Task: estimate the r2SCAN on HSE06 geometries result for substitutional iridium on the aluminum site in alpha-Al2O3 (space group R-3c, No. 167) (charge -3, spin 1/2, about C1 symmetry, nucleus: Al with 6 O at 1.84 to 1.97 Å, 4.44 Å from the atom with the most spin) (remark: this charge is never the stable one; the isotropic part lacks core polarization).
Answer: isotropic ²⁷Al hyperfine coupling a 24.5 MHz and axial ²⁷Al hyperfine coupling b (A∥ = a + 2b) 1.53 MHz

Q: What does HSE give for Co on Al's site in wurtzite AlN (space group P63mc) (charge +1, spin 5/2, about C3v symmetry, nucleus: Al with 4 N at 1.88 to 1.92 Å, 3.1 Å from the atom with the most spin, mean of 3 alike) (remark: the isotropic part lacks core polarization)?
A: The isotropic ²⁷Al hyperfine coupling a is -0.47 MHz and the axial ²⁷Al hyperfine coupling b (A∥ = a + 2b) is 0.85 MHz.